rhombohedral ordered Al₀.₈Ga₀.₂N (space group R3̄m) was studied in HSE06 hybrid DFT, where its formation energy from the elements equals -1.1 eV per atom.
Within BLYP, tetragonal Ba1 Sr2 Zn1 (space group P4/mmm) is found to have a formation energy from the elements of -0.2 eV per atom.
K2CuAuO4 (space group Amm2) was studied in r²SCAN+rVV10 (remark: doubtful: it includes the strain energy of another functional's geometry), where its formation energy from the elements equals -1.0 eV per atom.
Within SOGGA, double perovskite MgLa₂TiO₆ (remark: doubtful: it includes the strain energy of another functional's geometry) is found to have a formation energy from the elements of -3.3 eV per atom.
Within r²SCAN+rVV10, trigonal Re1 Se1 Te3 Zr1 (space group P3m1) is found to have a formation energy from the elements of -0.5 eV per atom.
HfZr3Mo4N4 (space group I4mm) was studied in MACE-MPA-0 (machine-learned potential), where its formation energy from the elements equals -1.2 eV per atom.
PbMg4S3Se2 (space group C2/m) was studied in DFT (PBEsol), where its formation energy from the elements equals -1.2 eV per atom.
Within DFT (PBEsol), Cd5HgS6 (space group P31m) is found to have a formation energy from the elements of -0.6 eV per atom.
Within r2SCAN meta-GGA, AlIn5SbAs5 (space group P1) is found to have a formation energy from the elements of -0.2 eV per atom.
hexagonal Ca1 Ga1 Ge1 Rh3 (space group P6̄m2) was studied in r2SCAN meta-GGA, where its formation energy from the elements equals -0.7 eV per atom.
Within r2SCAN meta-GGA, orthorhombic ordered CsSnBrCl₁.₅I₀.₅ (space group Amm2) is found to have a formation energy from the elements of -1.5 eV per atom.
tetragonal Al1 Ge1 Sr1 Zn2 (space group I4mm) was studied in HSE06 hybrid DFT, where its formation energy from the elements equals -0.4 eV per atom.
tetragonal Be1 Hg1 P4 Si2 (space group I4̄) was studied in DFT (PBEsol), where its formation energy from the elements equals -0.2 eV per atom.
trigonal F6 Ni1 P1 Rb1 (space group P3) was studied in HSE06 hybrid DFT, where its formation energy from the elements equals -2.4 eV per atom.
tetragonal Ge3 Ni2 Ru1 (space group P4/mmm) was studied in r2SCAN meta-GGA, where its formation energy from the elements equals 0.0 eV per atom.
Within rSCAN, orthorhombic Au1 Si1 Sr1 (space group Pmma) (remark: doubtful: it includes the strain energy of another functional's geometry) is found to have a formation energy from the elements of -0.6 eV per atom.
cubic Be1 Li1 P1 (space group F4̄3m) was studied in PET-OMAD-S (machine-learned potential), where its formation energy from the elements equals -0.5 eV per atom.
Within DFT (PBEsol), rhombohedral Al1 Hf2 Pt3 (space group R3̄m) is found to have a formation energy from the elements of -1.0 eV per atom.
Within DFT (PBEsol), cubic Be4 O3 Te1 (space group P4̄3m) is found to have a formation energy from the elements of -1.5 eV per atom.
Within optB88-vdW, Ru5PtAl6 (space group C2/m) (remark: doubtful: it includes the strain energy of another functional's geometry) is found to have a formation energy from the elements of -0.8 eV per atom.
Within r²SCAN+SOC, tetragonal Mo2 Ru3 Ti1 (space group P4/mmm) is found to have a formation energy from the elements of -0.1 eV per atom.
Ba4PN (space group P2/m) was studied in DFT-LDA (remark: doubtful: it includes the strain energy of another functional's geometry), where its formation energy from the elements equals -0.7 eV per atom.
tetragonal Cr1 Ru1 Ta2 (space group P4/mmm) was studied in r2SCAN meta-GGA, where its formation energy from the elements equals -0.3 eV per atom.
Within DFT-LDA, orthorhombic Ca1 Cl3 In1 (space group Cmcm) is found to have a formation energy from the elements of -1.9 eV per atom.